DFT results

Cr2 Hf1 Se6 Tl3 (C2/m, no. 12) by DFT-r2SCAN -> enthalpy of formation -0.87 eV per atom